Calculated properties

Formula	Case	Method	Remark	Segregation energy from the fifth atomic layer to the fourth atomic layer (negative if favourable) [eV]
4H-SiC(112̄0) with hydrogen surface termination	neutral S atom on C's site, calculated in a cell of 1.07 square nanometers	rev-vdW-DF2//r2SCAN+rVV10	r2SCAN+rVV10 missed its lab check; includes a rearrangement of the surface	-0.01